Simulation summary

Compound, Space group, Theory, Remark, "Energy of mixing ΔE_mix (reference states: Ru2CoNi and Fe2CoNi, both in space group Pmmm) [meV/atom]"
orthorhombic Fe3RuCo2Ni2, "Fmm2, No. 42", BEEF-vdW, doubtful: it includes the strain energy of another functional's geometry, 26.03